DFT results

- orthorhombic LaTiO3 (space group Pnma): DFT-HSE06 density of states within about 0.4 eV of the Fermi energy 0.309 states/eV per atom